Calculated properties

formula	system	functional	remark	²H quadrupole coupling C_Q (eQV_zz/h) [MHz]	electric-field-gradient (EFG) asymmetry η
low-density amorphous structure of InGaZnO₄ at 4.75 grams per cubic centimetre	H atom (neighbours Ga at 1.72 Å (which has 4 O), Zn at 1.73 Å (3 O); nearest O at 2.73 and 2.75 Å) at interstitial H (charge -1; as H on metal; nearest metals Ga at 1.7 Å, Zn at 1.7 Å, Zn at 3.4 Å, In at 3.6 Å and Zn at 3.6 Å)	r2SCAN meta-GGA	such values missed their lab check, which had only other elements; a learned potential made the glass; usually not the lowest form at this charge	0.061	0.39
non-crystalline In–Ga–Zn oxide with [In]:[Ga]:[Zn] = 4:2:3	H atom (of a hydroxyl; nearest O at 0.977 and 1.86 Å; its O has Zn at 1.89 Å (which has 4 O), Zn at 1.93 Å (4 O)) at interstitial H (charge +1; as a hydroxyl; nearest metals Zn at 2.4 Å, Zn at 2.5 Å, Zn at 2.6 Å, In at 2.8 Å and In at 3.6 Å)	HSE06 on r²SCAN geometries	such values missed their lab check, which had only other elements; a learned potential made the glass; includes a lasting rearrangement of the glass	0.254	0.08
amorphous In-Ga-Zn oxide (In:Ga:Zn = 5:1:3)	H atom (of a hydroxyl; nearest O at 0.966 and 2.44 Å; its O has In at 2.19 Å (which has 6 O), In at 2.21 Å (6 O), In at 2.44 Å (6 O)) at interstitial H (charge +1; as a hydroxyl; nearest metals Zn at 2.3 Å, In at 2.6 Å, In at 2.7 Å, In at 2.7 Å and Zn at 3.0 Å)	r2SCAN meta-GGA	such values missed their lab check, which had only other elements; a learned potential made the glass	0.301	0.04